Computed values

Crystal & Case & Theory & Remark & ⁷¹Ga C_Q [MHz] \\
\hline
melt-quenched amorphous InGaZnO$_4$ (quench rate 270 K/ps) & Ga atom (bonded to 4 O at 1.80 to 1.92 Å) (the higher in coupling of 2 such), defect-free, quenched sample 2 & LAK on r²SCAN geometries & such values missed their lab check; a learned potential made the glass & 16.7 \\